Re adatom defect in free-standing monolayer MoS2 (2H phase) by DFT-HSE06 (remark: the same atoms are lower as another defect; such sites, shapes and spins missed their lab check) → Re atom height h relative to the outer atomic plane of the sheet at charge +1 1.91 Å, Re Bader charge, charge state +1 0.71 e, total spin magnetisation (q = 0) 1 μB, Re–S bond length to the nearest neighbor (q = 0) 2.26 Å, Re Bader charge, charge state 0 0.60 e, total spin magnetisation (q = -1) 0.0 μB
Si replacing Co at the coincidence heterointerface of CoSi(001) in the B20 structure and the Ti-terminated (111) face of TiN, one antisite atom per 1.15 nm², matched at 6:15 surface cells, rotated by 0°, TiN strained by 1.5% and -2.4% by DFT-PBEsol (remark: the same calculation in r2SCAN missed its lab check; an idealized interface, with no sites tried inside the TiN; the interface was relaxed in a higher electronic state; the conductor would break within itself first) → Rice–Wang change in the work of separation per antisite atom on the TiN fracture surface (negative if embrittling) -0.57 eV
ordered In0.25Al0.75As in #215, O_As, an ordered alloy by DFT-HSE06 → nearest-neighbor O-Al distance (charge state +1) 1.84 Å, distance of the O atom from the lattice site, charge +1 0.65 Å, nearest-neighbor O-Al distance (charge state -1) 1.76 Å, distance of the O atom from the lattice site, charge -1 1.06 Å
AlCl3 adsorbed on Al-terminated RuAl(100) precovered with 1.9 chd per nm², 1.61 nm² cell, chd: 1,3-cyclohexadiene by r²SCAN+rVV10//rev-vdW-DF2 (remark: the same calculation in rev-vdW-DF2 missed its lab check on clean surfaces) → chemisorption or physisorption energy (negative if bound) -2.84 eV